Within r²SCAN+rVV10, the 180° polarization domain wall on (10-10) in wurtzite-structure GaN (the zigzag inversion boundary IDB*, at -2% biaxial strain across the polar axis) is found to have an average gallium bond length within a domain of 1.925 Å, a ⟨d(Ga)⟩ at the DW of 1.917 Å and a d_mean(Ga) at the domain-wall-motion transition state of 1.908 Å.